First-principles data

crystal & symmetry & functional & remark & ΔE relative to the Amm2 configuration [meV per atom] \\
\hline
orthorhombic Sc$_{3}$YSb$_{3}$Te & Imma & vdW-DF-cx & doubtful: it includes the strain energy of another functional's geometry & 14.50 \\